Calculated properties

Q: What does r²SCAN+D3(BJ) give for the (100) surface of Li2VAlO4 [Pmmn] (10.1 Å film)?
A: The maximum local spin moment is 1.454 Bohr magnetons.

Q: What does PBE give for the Re2C(10-10) surface [No. 194] (9.9 Å thick film)?
A: The average nearest-neighbor distance is 2.124 angstrom, the extent of the slab's atomic coordinates along the surface normal is 8.010 angstrom and the shortest interatomic contact is 2.081 angstrom.